| Crystal | Space group | Case | Theory | Result |
|---|---|---|---|---|
| La4Ti3O12 | R-3 | P substituting for O (4-fold site), 1 in 24 | HSE06 | cell parameter a 5.596 Å; c lattice constant 27.87 Å; mean separation between the doped site and its nearest neighbour (NN) 2.608 Å; volumetric strain based on volume per atom 7.574 % |
| U2Ir2Sn | P4/mbm | - | PBEsol | cell parameter a 7.579 Å; c lattice constant 3.490 Å; ρ 16.22 g/cc; mean nearest-neighbor separation 2.782 Å; average bond length from Sn to its 14 closest atoms 3.236 Å |
| HfZr3S4Se4 | P3 | Sb substituting for S (next to 1 Hf and 2 Zr), 1 in 12 | r²SCAN+D3(BJ) | cell parameter a 7.471 Å; c lattice constant 6.008 Å; average bond length at the dopant site (3 nearest neighbors) 2.890 Å; volumetric strain based on volume per atom 0.672 % |
| CsCl-type TiRu | - | Na substitutional on Ti (Na(Ti)), with 12.5% sodium | r2SCAN | cell parameter a 3.071 Å; average bond length at the dopant site (8 nearest neighbors) 2.708 Å; volumetric strain based on volume per atom 0.460 % |
| Cd2Zn4S5Se | Cm | - | HSE06 | cell parameter a 14.79 Å; b 3.954 Å; c lattice constant 9.485 Å |
| cadmium germanium phosphide chalcopyrite | - | Cl substitutional on P (Cl(P)), 1/16 substitution | HSE06 | cell parameter a 5.764 Å; c lattice constant 11.05 Å; average bond length at the dopant site (4 nearest neighbors) 2.777 Å; volumetric strain based on volume per atom 1.925 % |
| ordered Ta0.5Nb0.5Mo3 | P4/mmm | Hf substitutional on Nb (Hf(Nb)), 1/4 substitution | r2SCAN | cell parameter a 4.508 Å; c lattice constant 6.375 Å; average bond length at the dopant site (8 nearest neighbors) 2.790 Å; volumetric strain based on volume per atom 0.449 % |
| Mg2Pd8Zn intermetallic | P4/mmm | Cd substitutional on Pd (Cd(Pd)) (site 1 of 3), 1/32 substitution | r2SCAN | cell parameter a 3.966 Å; c lattice constant 10.93 Å; average bond length at the dopant site (12 nearest neighbors) 2.817 Å; volumetric strain based on volume per atom 0.691 % |
| TaNb3C4 | Pm-3m | - | r2SCAN | cell parameter a 4.477 Å |
| Sr2Zn4Ga3Ge (strontium zinc gallium germanide) | C222 | Al substitutional on Ga (Al(Ga)) (4-fold site), 1/9 substitution | r2SCAN | cell parameter a 6.104 Å; b 6.113 Å; c lattice constant 10.84 Å; average bond length at the dopant site (4 nearest neighbors) 2.620 Å; volumetric strain based on volume per atom 0.026 % |
| Y2Ni12P7 (yttrium nickel phosphide) | P-6 | S substitutional on P (S(P)) (3-fold site), 1/14 substitution | r2SCAN | cell parameter a 9.001 Å; c lattice constant 3.682 Å; average bond length at the dopant site (3 nearest neighbors) 2.247 Å; volumetric strain based on volume per atom 0.847 % |
| SrMgPdSi2 | I-4m2 | Pt substituting for Pd, 1 in 5 | r2SCAN | cell parameter a 4.268 Å; c lattice constant 10.81 Å; average bond length at the dopant site (4 nearest neighbors) 2.567 Å; volumetric strain based on volume per atom -0.418 % |
| Ga7P3As3Sb | Cm | - | r2SCAN | cell parameter a 6.906 Å; b 3.990 Å; c lattice constant 22.96 Å |
| Sr2PdIn2Sn4 intermetallic | I4/mmm | La substitutional on Sr (La(Sr)), 1/8 substitution | r2SCAN | cell parameter a 7.077 Å; c lattice constant 9.758 Å; average bond length at the dopant site (12 nearest neighbors) 3.471 Å; volumetric strain based on volume per atom -0.586 % |
| ordered Ga0.75Al0.25P | I2_12_12_1 | - | r2SCAN | cell parameter a 5.459 Å; b 5.459 Å; c lattice constant 21.84 Å |
| SnGe5 (tin germanide) | P-3m1 | - | PBEsol | cell parameter a 4.101 Å; c lattice constant 20.40 Å |
| BaAl4S7 (barium aluminum sulfide) | Pmn2_1 | As substitutional on S (As(S)) (site 3 of 4), 1/14 substitution | HSE06 | cell parameter a 14.95 Å; b 6.284 Å; c lattice constant 5.960 Å; average bond length at the dopant site (2 nearest neighbors) 2.411 Å; volumetric strain based on volume per atom 0.849 % |
| B-gadolinia | - | Sc substitutional on Gd (Sc(Gd)) (site 1 of 3), with 16.7% scandium | PBEsol | cell parameter a 13.77 Å; b 3.510 Å; c lattice constant 8.606 Å; average bond length at the dopant site (7 nearest neighbors) 2.391 Å; volumetric strain based on volume per atom -3.600 % |
| RuCo6 intermetallic | R-3m | Ni substitutional on Ru (Ni(Ru)), with 25% nickel | PBEsol | cell parameter a 2.487 Å; c lattice constant 42.34 Å; average bond length at the dopant site (12 nearest neighbors) 2.513 Å; volumetric strain based on volume per atom -1.242 % |
| In2Ga6N7Sb | Pm | C substitutional on N (C(N)) (site 5 of 7), 1/14 substitution | PBEsol | cell parameter a 5.322 Å; b 3.227 Å; c lattice constant 13.53 Å; average bond length at the dopant site (4 nearest neighbors) 2.007 Å; volumetric strain based on volume per atom 1.794 % |
| wurtzite cadmium telluride | P6_3mc | Si substitutional on Cd (Si(Cd)), 1/18 substitution | r2SCAN | cell parameter a 4.630 Å; c lattice constant 7.621 Å; average bond length at the dopant site (4 nearest neighbors) 2.857 Å; volumetric strain based on volume per atom 0.269 % |
| Ba2PN3 | P-1 | - | HSE06 | cell parameter a 5.934 Å; b 6.197 Å; c lattice constant 6.944 Å; ρ 5.622 g/cc; mean nearest-neighbor separation 1.999 Å; shortest interatomic distance 1.620 Å |
| Y3PdCu2 intermetallic | P4/mmm | - | r2SCAN | cell parameter a 3.474 Å; c lattice constant 10.45 Å; ρ 6.587 g/cc; mean nearest-neighbor separation 3.009 Å; shortest interatomic distance 3.006 Å |
| rock-salt hafnium monocarbide | Fm-3m | Ni substitutional on Hf (Ni(Hf)), 1/16 substitution | r2SCAN | cell parameter a 4.620 Å; average bond length at the dopant site (6 nearest neighbors) 2.301 Å; volumetric strain based on volume per atom -1.341 % |
| Sc4RuCo intermetallic | I422 | - | r2SCAN | cell parameter a 6.311 Å; c lattice constant 5.774 Å; ρ 4.907 g/cc; mean nearest-neighbor separation 2.732 Å; shortest interatomic distance 2.732 Å |
| NaLiBe2P2 (sodium lithium beryllium phosphide) | P-3m1 | - | r2SCAN | cell parameter a 3.650 Å; c lattice constant 8.066 Å |
| ordered AlP0.5Sb0.5 | Pmc2_1 | Pb substitutional on Al (Pb(Al)) (site 2 of 2), 1/16 substitution | r2SCAN | cell parameter a 4.154 Å; b 7.171 Å; c lattice constant 6.773 Å; average bond length at the dopant site (4 nearest neighbors) 2.840 Å; volumetric strain based on volume per atom 2.404 % |
| Ga2Al5N7 | Imm2 | As substituting for N (site 1 of 4), 14.3% As | r2SCAN | cell parameter a 3.178 Å; b 23.17 Å; c lattice constant 4.510 Å; average bond length at the dopant site (4 nearest neighbors) 2.384 Å; volumetric strain based on volume per atom 10.93 % |
| Zr3Pd2In intermetallic | P4/mmm | - | r2SCAN | cell parameter a 3.192 Å; c lattice constant 11.60 Å |
| La4AgAl intermetallic | P4/mmm | - | r2SCAN | cell parameter a 3.915 Å; c lattice constant 11.88 Å |
| TaCu2Al intermetallic | P4/mmm | - | r2SCAN | cell parameter a 2.867 Å; c lattice constant 6.691 Å; ρ 10.12 g/cc; mean nearest-neighbor separation 2.575 Å; shortest interatomic distance 2.518 Å |
| BeAg2SiSe4 | I-4 | - | HSE06 | cell parameter a 5.908 Å; c lattice constant 10.28 Å |